Calculated properties

- Sc4MgMn [#216]: PBEsol formation enthalpy 0.06 eV atom⁻¹
- Sr3NiPt5 [#164], compare: mixture: PBEsol against the same mixture relaxed again ΔE vs. competing-phase mixture (PBEsol) -3 meV per atom